Task: estimate the MACE-MPA-0 (machine-learned potential) result for Ag3CoZn4 in P4/mmm.
Answer: frequency of the lowest Γ-point optical mode (negative values denote imaginary frequencies) 50.47 cm⁻¹

Q: What does PBEsol+DMFT give for Sc substituting for Ge (ScGe) in MgAgAs-type GePtTi (substitution level 1/8)?
A: The maximum dynamically screened moment of a d shell in the paramagnetic state is 0.318 μ_B and the largest instantaneous d-shell magnetic moment is 1.621 μ_B.

Task: estimate the hybrid DFT (HSE06) result for the FLuS(11-20) surface in R-3m (slab thickness = 7.8 Å).
Answer: surface formation energy 0.72 J m-2

Q: What does DFT (r2SCAN) give for the CoGa3Zr2(10-10) surface in P6_3/mmc (slab thickness = 4.5 Å)?
A: The surface formation energy is 1.55 J m-2.

Q: What does DFT (r2SCAN) give for a neutral O-site vacancy (VO) (site 1 of 2) in F2O2Pd in P-1 (30-atom supercell, referenced to the pure elements) (remark: doubtful: it includes the strain energy of another functional's geometry)?
A: The energy of formation is 0.83 eV.

Q: What does DFT (r2SCAN) give for Te substituting for As (site 1 of 4) in Ga2AlAs2Sb in P3m1 (1 in 12) (remark: doubtful)?
A: The substitutional energy is 0.76 eV.

Task: estimate the hybrid DFT (HSE06) result for In substituting for Ga (InGa) (12-fold site) in Ga2Ir in P-62m (substitution level 1/18).
Answer: substitutional energy 1.00 eV

Q: What does TM give for VCu3 in I4/mmm?
A: The calculated energy gap is 0.00 eV.

Q: What does DFT (PBEsol) give for the (0001) surface of EuHg3 in P63/mmc (5.0 Å film) (remark: not the ground state)?
A: The nearest-neighbor distance averaged over all atoms is 3.119 angstrom, the film thickness (nucleus to nucleus) is 2.822 angstrom and the shortest interatomic contact is 3.096 angstrom.

Task: estimate the r2SCAN+rVV10 result for the (110) surface of ScTiIrNi in F-43m (8.8 Å film).
Answer: vacuum work function 3.94 eV

Task: estimate the DFT (PBEsol) result for Ca2MnAlO5 in Ima2 (remark: doubtful: it relaxed to a cell whose proportions differ from the given one's by over 8%).
Answer: density of states within about 0.4 eV of the Fermi energy 0.090 states/eV per atom, spin polarization P close to the Fermi level 75.67 % and largest local magnetic moment (spin contribution) 3.307 μ_B

Q: What does DFT (PBEsol) give for the InMg5(1 0 0) surface in Amm2 (slab thickness = 9.7 Å)?
A: The calculated energy gap is 0.00 eV.

Task: estimate the DD-RSH-CAM result for Br2Cl4K2Mn in I4/mmm (remark: doubtful).
Answer: calculated widest band gap in the vicinity of the Fermi level 2.965 eV

Q: What does r2SCAN+rVV10 give for Co substituting for Pt (CoPt) in GeInPd4Pt in P4/mmm (substitution level 1/4)?
A: The substitutional energy is 0.85 eV.

Q: What does DFT (PBEsol) give for the Cu2GaMg3Y3(10-10) surface in P-62m (slab thickness = 6.4 Å)?
A: The density of states within about 0.2 eV of the Fermi energy is 1.022 states/eV per atom.

Q: What does DFT (r2SCAN) give for AcLaTe4Tl2 in P2/m?
A: The mean atomic volume is 39.6 Å³/atom.

Task: estimate the hybrid DFT (HSE06) result for the MoN3Zr2(1 0 0) surface in C2/m (slab thickness = 11.4 Å).
Answer: vacuum work function 3.63 eV

Task: estimate the rVV10 result for I6Mg2Mn in P-31m.
Answer: bulk modulus B_0 20 GPa

Q: What does DFT (PBEsol) give for the AgAu4Mn(1 0 1) surface in P4/mmm (slab thickness = 12.5 Å) (remark: not the ground state)?
A: The surface formation energy is 1.44 J m-2.

Task: estimate the DFT (r2SCAN) result for the Al2Cu5Ga(1 0 0) surface in I4/mmm (slab thickness = 4.2 Å).
Answer: density of states within about 0.2 eV of the Fermi energy 0.309 states/eV per atom

Q: What does MACE-MPA-0+D3(BJ) (machine-learned potential) give for ScHOSe in P21/m?
A: The mean atomic volume is 14.0 Å³/atom.

Q: What does hybrid DFT (HSE06) give for Sr2ZnO2I2 in C2/m?
A: The lattice parameter a is 11.69 angstrom, the cell length b is 4.186 angstrom and the c-axis length is 8.557 angstrom.

Task: estimate the PET-OMAD-S (machine-learned potential) result for the Ir5Sc4Ti(1 1 0) surface in P4/mmm (slab thickness = 6.5 Å).
Answer: surface formation energy 2.03 J m-2

Q: What does vdW-DF2 give for Ba3In7Mg2 in C2/m?
A: The density of states within about 0.4 eV of the Fermi energy is 0.486 states/eV per atom.